Computed values

1T-HfS2, p-type transport / PBEsol on HSE06 bands with spin–orbit coupling (remark: The mobility isn't shown to be converged with the carriers' mesh of wavevectors; The power factor isn't converged with the carriers' mesh of wavevectors) / effective DOS N_eff (T = 300 K) 12 ×10¹⁹ per cm³ / modeled Seebeck coefficient at a carrier concentration of 1 × 10¹⁸ cm⁻³ and 300 K 550 μV K⁻¹ / modeled maximum power factor at 300 K 6.9 μW/(cm K²) / electronic dielectric constant 7.50 / low-frequency dielectric constant ε(0) 31.1 / maximum phonon energy 40 meV
t-ZrO2, p-type transport / PBEsol on HSE06 bands with spin–orbit coupling (remark: The mobility isn't shown to be converged with the carriers' mesh of wavevectors; At their thermal speed the carriers would travel less than 0.5 nm between collisions, so transport in bands, which the calculation assumes, doesn't hold) / effective DOS N_eff (T = 300 K) 66 ×10¹⁹ per cm³ / modeled Seebeck coefficient at a carrier concentration of 1 × 10¹⁸ cm⁻³ and 300 K 750 μV K⁻¹ / modeled maximum power factor at 300 K 15 μW/(cm K²) / electronic dielectric constant 4.80 / low-frequency dielectric constant ε(0) 68.5 / maximum phonon energy 95 meV
B4C (space group No. 8), p-type transport / PBEsol on HSE06 bands (remark: Along at least one direction, the mobility isn't converged; The power factor isn't converged with the carriers' mesh of wavevectors) / effective DOS N_eff (T = 300 K) 1.2 ×10¹⁹ per cm³ / modeled Seebeck coefficient at a carrier concentration of 1 × 10¹⁸ cm⁻³ and 300 K 380 μV K⁻¹ / modeled maximum power factor at 300 K 29 μW/(cm K²) / electronic dielectric constant 6.40 / low-frequency dielectric constant ε(0) 7.6 / maximum phonon energy 206 meV
beta-Ga2O3 (space group C2/m), holes / PBEsol on HSE06 bands (remark: Along at least one direction, the mobility isn't converged; At their thermal speed the carriers would travel less than 0.5 nm between collisions, so transport in bands, which the calculation assumes, doesn't hold) / effective DOS N_eff (T = 300 K) 60 ×10¹⁹ per cm³ / modeled Seebeck coefficient at a carrier concentration of 1 × 10¹⁸ cm⁻³ and 300 K 700 μV K⁻¹ / modeled maximum power factor at 300 K 4.3 μW/(cm K²) / electronic dielectric constant 3.60 / low-frequency dielectric constant ε(0) 11.4 / maximum phonon energy 98 meV